Simulation summary

rhombohedral ZrHfCS (11-20) (R3m), slab thickness = 8.4 Å; HISS; theoretical bandgap energy 0.00 eV
monoclinic InZnGeAs3 (Cm); r²SCAN+D3(BJ)-ATM; theoretical bandgap energy 0.00 eV